Simulation summary

Crystal	Case	Functional	Remark	Result
dissociation SiCl4* → SiCl3* + Cl* on the Ni-terminated δ-Ni2Si(100) surface (axis setting b < a < c) precovered with 22.9 Ni atoms per nm²	1.05 nm² cell	harmonic transition-state theory on r2SCAN+rVV10//rev-vdW-DF2	the same calculation in rev-vdW-DF2 missed its lab check on clean surfaces' barriers; may include the slab's own magnetism; the saddle is mainly another motion than the bond's breaking; may be too fast, as any rise to the separated fragments isn't counted; further bonds break past the saddle	log₁₀ of the forward rate constant kf (s⁻¹) at 200 °C 11.0; log₁₀ of the forward rate constant kf (s⁻¹) at 300 °C 11.2; log₁₀ of the forward rate constant kf (s⁻¹) at 400 °C 11.4; log10 of the reaction probability per gas-surface collision at 300 °C 0.0
dissociation of adsorbed C2H5 into adsorbed CH3 and CH2 on Al/Cu-terminated η2-CuAl(001) (axis setting b < c < a)	-	optB88-vdW//rev-vdW-DF2	not checked against measurements	energy of reaction with all species adsorbed separately -0.07 eV
Sr-Ti co-doped wurtzite AlN with 4.17% Sr and 4.17% Ti on the cation sites	stress-free, one quasi-random Al44Sr2Ti2N48 cell, uniform polarization reversal through the layered hexagonal structure	r2SCAN+rVV10	-	volume per cation at the transition state 20.40 Å3; c/a (TS) 1.286; calculated band gap (at the transition state) 1.79 eV
SiO2/GaN stack with interfaces on the polar GaN faces	Si atom (bonded to 3 O at 1.58 to 1.79 Å and 1 N at 1.74 Å; 1.9 Å from the defect's centre; 1.0 Å into the amorphous SiO2 from the interface at the N face (000-1) of GaN) at an O vacancy (charge +2; 2.7 Å into the amorphous SiO2 from the interface at the N face (000-1) of GaN) in a stack	HSE06 ΔSCF	atoms' shifts narrowly missed their lab check; one small model of the interface; the frozen core made Si's shifts 12% too large in test molecules	Si 2p CLS vs. the same atom with the defect absent 1.73 eV